DFT results

Formula	Symmetry	Method	Remark	Mixing enthalpy with respect to C2/m LaY5As6 and C2/m LaY5P6 [meV per atom]
LaY5As3P3	Cm	AM05	doubtful: it includes the strain energy of another functional's geometry	4.643